We ran rev-vdW-DF2 on SiHF$_{2}$(ads) on Rh(111) and found that its minimum adsorbate–surface Si–Rh distance is 2.30 Å, its longest intra-adsorbate F-Si bond length is 1.63 Å and its internal Si-H bond length of the adsorbate is 1.49 Å.